First-principles data

With a collision-limit estimate on ωB97M-V//PBE0-D3(BJ), we obtain for the gas-phase reaction NiCl2(NCMe) → NiCl2 + MeCN (NCMe: acetonitrile) (remark: not checked against measurements) a maximum possible log10 k∞ at 200 °C, k∞ in s⁻¹ of 5.7, a maximum possible log10 k∞ at 300 °C, k∞ in s⁻¹ of 7.4 and a maximum possible log10 k∞ at 400 °C, k∞ in s⁻¹ of 8.6.
Calculations on the gas-phase reaction TiMe(OMe)3 → Ti(OMe)3 + Me with a collision-limit estimate on PBE0-D3(BJ) (remark: not checked against measurements) yield a maximum possible log10 k∞ at 200 °C, k∞ in s⁻¹ of -5.7, a maximum possible log10 k∞ at 300 °C, k∞ in s⁻¹ of -1.2 and a maximum possible log10 k∞ at 400 °C, k∞ in s⁻¹ of 1.9.
With a collision-limit estimate on r2SCAN-D4//PBE0-D3(BJ), we obtain for the gas-phase reaction Al(iPr)Cl2 → AlCl2 + iPr (remark: not checked against measurements) a maximum possible log10 k∞ at 200 °C, k∞ in s⁻¹ of -10.8, a maximum possible log10 k∞ at 300 °C, k∞ in s⁻¹ of -5.6 and a maximum possible log10 k∞ at 400 °C, k∞ in s⁻¹ of -1.9.
With a collision-limit estimate on PBE0-D3(BJ), we obtain for the gas-phase reaction BiCl2 → BiCl + Cl (remark: not checked against measurements; spin-orbit coupling is treated only roughly) a maximum possible log10 k∞ at 200 °C, k∞ in s⁻¹ of -13.9, a maximum possible log10 k∞ at 300 °C, k∞ in s⁻¹ of -8.8 and a maximum possible log10 k∞ at 400 °C, k∞ in s⁻¹ of -5.3.
Calculations on the gas-phase reaction Ti(SiCl3)(NMe2)3 → Ti(NMe2)3 + SiCl3 with a collision-limit estimate on ωB97M-V//PBE0-D3(BJ) (remark: not checked against measurements; unsure, as CCSD(T) disagrees) yield a maximum possible log10 k∞ at 200 °C, k∞ in s⁻¹ of -11.1, a maximum possible log10 k∞ at 300 °C, k∞ in s⁻¹ of -5.6 and a maximum possible log10 k∞ at 400 °C, k∞ in s⁻¹ of -1.8.
Calculations on the gas-phase reaction GaMe2(nBu) → GaMe2 + nBu with a collision-limit estimate on ωB97M-V//PBE0-D3(BJ) (remark: not checked against measurements) yield a maximum possible log10 k∞ at 200 °C, k∞ in s⁻¹ of -13.2, a maximum possible log10 k∞ at 300 °C, k∞ in s⁻¹ of -7.3 and a maximum possible log10 k∞ at 400 °C, k∞ in s⁻¹ of -3.3.
Calculations on the gas-phase reaction ZnH(OMe) → ZnH + OMe with a collision-limit estimate on r2SCAN-D4//PBE0-D3(BJ) (remark: not checked against measurements) yield a maximum possible log10 k∞ at 200 °C, k∞ in s⁻¹ of -20.3, a maximum possible log10 k∞ at 300 °C, k∞ in s⁻¹ of -13.7 and a maximum possible log10 k∞ at 400 °C, k∞ in s⁻¹ of -9.1.
With a collision-limit estimate on ωB97M-V//PBE0-D3(BJ), we obtain for the gas-phase reaction Cu(C5Me5)2 → Cu(C5Me5) + C5Me5 (remark: not checked against measurements; the functionals disagree widely) a maximum possible log10 k∞ at 200 °C, k∞ in s⁻¹ of -2.9, a maximum possible log10 k∞ at 300 °C, k∞ in s⁻¹ of 1.1 and a maximum possible log10 k∞ at 400 °C, k∞ in s⁻¹ of 3.9.
With a collision-limit estimate on r2SCAN-D4//PBE0-D3(BJ), we obtain for the gas-phase reaction Co(acnac)3 → Co(acnac)2 + acnac (acnac: 4-methylamino-3-penten-2-onato) (remark: not checked against measurements; the functionals disagree widely; a ground state's spin is unsure) a maximum possible log10 k∞ at 200 °C, k∞ in s⁻¹ of -0.6, a maximum possible log10 k∞ at 300 °C, k∞ in s⁻¹ of 3.6 and a maximum possible log10 k∞ at 400 °C, k∞ in s⁻¹ of 6.6.
With a collision-limit estimate on PBE0-D3(BJ), we obtain for the gas-phase reaction NbI5 → NbI4 + I (remark: not checked against measurements) a maximum possible log10 k∞ at 200 °C, k∞ in s⁻¹ of 2.3, a maximum possible log10 k∞ at 300 °C, k∞ in s⁻¹ of 4.9 and a maximum possible log10 k∞ at 400 °C, k∞ in s⁻¹ of 6.6.
With a collision-limit estimate on PBE0-D3(BJ), we obtain for the gas-phase reaction Zn(acac)2(NH3) → Zn(acac)2 + NH3 (acac: acetylacetonato) (remark: not checked against measurements) a maximum possible log10 k∞ at 200 °C, k∞ in s⁻¹ of 12.3 and a maximum possible log10 k∞ at 300 °C, k∞ in s⁻¹ of 13.0.
Calculations on the gas-phase reaction SeMe(SH) → SeMe + SH with a collision-limit estimate on ωB97M(2)//PBE0-D3(BJ) (remark: not checked against measurements) yield a maximum possible log10 k∞ at 200 °C, k∞ in s⁻¹ of -9.6, a maximum possible log10 k∞ at 300 °C, k∞ in s⁻¹ of -5.0 and a maximum possible log10 k∞ at 400 °C, k∞ in s⁻¹ of -1.8.
Calculations on the gas-phase reaction Y(SiH3)3 → Y(SiH3)2 + SiH3 with a collision-limit estimate on CCSD(T)//PBE0-D3(BJ) (remark: not checked against measurements) yield a maximum possible log10 k∞ at 200 °C, k∞ in s⁻¹ of -10.2, a maximum possible log10 k∞ at 300 °C, k∞ in s⁻¹ of -5.5 and a maximum possible log10 k∞ at 400 °C, k∞ in s⁻¹ of -2.2.
Calculations on the gas-phase reaction Mo(iPr-amd)3 → Mo(iPr-amd)2 + iPr-amd (iPr-amd: N,N'-diisopropylacetamidinato) with a collision-limit estimate on ωB97M-V//PBE0-D3(BJ) (remark: not checked against measurements) yield a maximum possible log10 k∞ at 200 °C, k∞ in s⁻¹ of -20.5, a maximum possible log10 k∞ at 300 °C, k∞ in s⁻¹ of -13.0 and a maximum possible log10 k∞ at 400 °C, k∞ in s⁻¹ of -7.7.
With a collision-limit estimate on PBE0-D3(BJ), we obtain for the gas-phase reaction Mg(SMe)2 → Mg(SMe) + SMe (remark: not checked against measurements) a maximum possible log10 k∞ at 200 °C, k∞ in s⁻¹ of -14.4, a maximum possible log10 k∞ at 300 °C, k∞ in s⁻¹ of -8.7 and a maximum possible log10 k∞ at 400 °C, k∞ in s⁻¹ of -4.7.
Calculations on the gas-phase reaction [Zn(Me-amd)2]2 → 2 Zn(Me-amd)2 (Me-amd: N,N'-dimethylacetamidinato) with a collision-limit estimate on ωB97M-V//PBE0-D3(BJ) (remark: not checked against measurements) yield a maximum possible log10 k∞ at 200 °C, k∞ in s⁻¹ of 6.7, a maximum possible log10 k∞ at 300 °C, k∞ in s⁻¹ of 9.3 and a maximum possible log10 k∞ at 400 °C, k∞ in s⁻¹ of 11.1.
Calculations on the gas-phase reaction In(thd)3 → In(thd)2 + thd (thd: 2,2,6,6-tetramethyl-3,5-heptanedionato) with a collision-limit estimate on PBE0-D3(BJ) (remark: not checked against measurements) yield a maximum possible log10 k∞ at 200 °C, k∞ in s⁻¹ of -18.4, a maximum possible log10 k∞ at 300 °C, k∞ in s⁻¹ of -11.1 and a maximum possible log10 k∞ at 400 °C, k∞ in s⁻¹ of -5.9.
With a collision-limit estimate on r2SCAN-D4//PBE0-D3(BJ), we obtain for the gas-phase reaction PbCl3 → PbCl2 + Cl (remark: not checked against measurements) a maximum possible log10 k∞ at 200 °C, k∞ in s⁻¹ of 2.2, a maximum possible log10 k∞ at 300 °C, k∞ in s⁻¹ of 4.7 and a maximum possible log10 k∞ at 400 °C, k∞ in s⁻¹ of 6.4.
Calculations on the gas-phase reaction WF3(OH)3 → WF2(OH)3 + F with a collision-limit estimate on ωB97M(2)//PBE0-D3(BJ) (remark: not checked against measurements) yield a maximum possible log10 k∞ at 200 °C, k∞ in s⁻¹ of -32.2, a maximum possible log10 k∞ at 300 °C, k∞ in s⁻¹ of -23.5 and a maximum possible log10 k∞ at 400 °C, k∞ in s⁻¹ of -17.4.
With a collision-limit estimate on ωB97M-V//PBE0-D3(BJ), we obtain for the gas-phase reaction AsMe2 → AsMe + Me (remark: not checked against measurements) a maximum possible log10 k∞ at 200 °C, k∞ in s⁻¹ of -10.3, a maximum possible log10 k∞ at 300 °C, k∞ in s⁻¹ of -5.5 and a maximum possible log10 k∞ at 400 °C, k∞ in s⁻¹ of -2.1.
With a collision-limit estimate on ωB97M-V//PBE0-D3(BJ), we obtain for the gas-phase reaction [GaMe2(OMe)]2 → 2 GaMe2(OMe) (remark: not checked against measurements) a maximum possible log10 k∞ at 200 °C, k∞ in s⁻¹ of -0.5, a maximum possible log10 k∞ at 300 °C, k∞ in s⁻¹ of 3.0 and a maximum possible log10 k∞ at 400 °C, k∞ in s⁻¹ of 5.4.
Calculations on the gas-phase reaction MoO2Cl2(NH3) → MoO2Cl2 + NH3 with a collision-limit estimate on r2SCAN-D4//PBE0-D3(BJ) (remark: not checked against measurements) yield a maximum possible log10 k∞ at 200 °C, k∞ in s⁻¹ of 10.1, a maximum possible log10 k∞ at 300 °C, k∞ in s⁻¹ of 11.4 and a maximum possible log10 k∞ at 400 °C, k∞ in s⁻¹ of 12.2.
With a collision-limit estimate on CCSD(T)//PBE0-D3(BJ), we obtain for the gas-phase reaction BCl2(Me-amd) → BCl(Me-amd) + Cl (Me-amd: N,N'-dimethylacetamidinato) (remark: not checked against measurements) a maximum possible log10 k∞ at 200 °C, k∞ in s⁻¹ of -30.2, a maximum possible log10 k∞ at 300 °C, k∞ in s⁻¹ of -21.9 and a maximum possible log10 k∞ at 400 °C, k∞ in s⁻¹ of -16.0.
Calculations on the gas-phase reaction TaCl5(AsH3) → TaCl5 + AsH3 with a collision-limit estimate on ωB97M(2)//PBE0-D3(BJ) (remark: not checked against measurements) yield a maximum possible log10 k∞ at 200 °C, k∞ in s⁻¹ of 12.1 and a maximum possible log10 k∞ at 300 °C, k∞ in s⁻¹ of 13.0.